Within DFT (r2SCAN), Fe2CoSe4 (C2/m, no. 12) is found to have an elastic constant (C11) of 27.2 GPa, an elastic constant (C12) of 20.5 GPa, an elastic constant (C13) of 22.7 GPa, an elastic constant (C22) of 107 GPa, an elastic constant (C23) of 38.2 GPa and an elastic constant (C33) of 62.6 GPa. Sc4GeAsSe2 (P2/m, no. 10) was studied in DFT (r2SCAN), where its elastic constant (C44) equals 67.8 GPa, its elastic constant (C55) equals 67.5 GPa, its elastic constant (C66) equals 57.1 GPa, its elastic constant (C15) equals -15.0 GPa, its elastic constant (C25) equals 14.8 GPa and its elastic constant (C35) equals 0.0 GPa.